[rev-vdW-DF2] Hf-Re compound HfRe₂ (P6₃/mmc), under biaxial strain of +1.5% in the (0001) plane: volume per atom = 17.3 A^3/atom
[PBE] Sc4In3N7 (R-3m), R-3m order with 14% unlike pairs: volume per atom = 12.2 A^3/atom
[PET-OMAD-S (machine-learned potential)] MoZrC₂ (molybdenum zirconium carbide) (P3m1): volume per atom = 13.2 A^3/atom
[PBEsol] ordered Hf₀.₂₅Zr₀.₇₅O₂ (I4̄2m): volume per atom = 11.1 A^3/atom
[PBE] Fe7Co (C2/m), -1.5% uniaxial strain along [001]: volume per atom = 11.4 A^3/atom
[PBE] GaBSb₂ (R3m): volume per atom = 24.2 A^3/atom
[MACE-MPA-0 (machine-learned potential)] CrTiZrN₃ (chromium titanium zirconium nitride) (Imm2), under biaxial strain of +1% in the (001) plane: volume per atom = 10.3 A^3/atom
[MACE-MPA-0 (machine-learned potential)] In4PAs2Sb (Pm): volume per atom = 30.3 A^3/atom